As measured, MgSiO3 (enstatite, Pbca) has a band gap of 8.8 eV (300 K, normal-incidence specular reflectance). With DD-RSH-CAM, we obtain for MgSiO3 (C2/m) a calculated band gap of 8.92 eV.

With r²SCAN, we obtain for InAl4P3Bi2 (R3m) a volume of 25.8 Å³ per atom.

Calculations on InAu2Sb (R-3m) with LDA yield a density of states within about 0.2 eV of the Fermi level of 0.454 states/eV per atom and a mean Fermi velocity of 10.79 10⁵ m/s.

With SG4, we obtain for Ga2Zn3Se6 (R3) (+1% [0001] uniaxial strain) a volume of 23.4 Å³ per atom.

As measured, TaKO3 (Pm-3m) has an electronic permittivity of 4.592 and a refractive index of 2.24 (cubic perovskite, at 633 nm, 298 K). With GGA-PBEsol, we obtain for cubic TaKO3 (starting from the Pm-3m structure) a mean electronic relative permittivity of 5.452, a long-wavelength refractive index (mean over directions) of 2.335 and a birefringence (extraordinary less ordinary index) of 0.000.

With HSE, we obtain for HgMg6S6Se (R3m) a formation energy of -1.36 eV per atom.

With r²SCAN, we obtain for HfWGe2Si2 (P4mm) (on the lattice of NbWGe2Si2) a resistivity from phonons at 300 K (in the basal plane) of 16.88 μΩ cm, a resistivity from phonons at 300 K (along c) of 26.18 μΩ cm, an electron-phonon coupling constant λ of 0.455 and an electrons' mean free path at 300 K of 10.11 nm.

With PBEsol+SOC, we obtain for TiAu3In2 (P4/mmm) a density of states within about 0.2 eV of the Fermi level of 0.486 states/eV per atom, a largest spin moment on one atom of 0.614 μB and a largest orbital moment on one atom, in size of 0.047 μB.

With GGA-PBEsol, we obtain for ordered AlP0.75Sb0.25 (R3m) (+2.4% [0001] uniaxial strain) (remark: without LO-TO splitting) a highest zone-center phonon of 420 cm⁻¹.

With r²SCAN, we obtain for AuMgRbTe2 (Cmme) a formation energy of -0.89 eV per atom.

Calculations on Cs2Na2MgZnO4 (C2) with GGA-PBEsol yield an electron effective mass of 0.32 electron masses.

With MACE-MPA-0 (machine-learned potential), we obtain for SnCu2SiP4 (I-4) a shear modulus (Hill average) of 24.08 GPa, a Young's modulus (Hill average) of 64.76 GPa, an elastic constant C11 of 85.19 GPa, an elastic constant C12 of 59.78 GPa, an elastic constant C13 of 58.87 GPa and an elastic constant C33 of 102.5 GPa.